## freestanding anatase (I41/amd) TiO2 (101) slab with 6 cation layers, 1 Si (on Ti) per 39 Å² 2×1 cell, clean faces, dopants at the film centre
PBEsol on r2SCAN+rVV10 geometries results
remark: not checked against measurements
solution energy (taking up α-cristobalite and giving off rutile TiO2): 0.738 eV per Si
magnitude of the doping-induced change in the vacuum-level step: 0.03 eV